Calculated properties

MnSe2O6 in P21/c | r2SCAN | net magnetic moment μ: 0.3 μB/atom
MnPtCo2Ni4 in Pmm2 | PBE | net magnetic moment μ: 1.0 μB/atom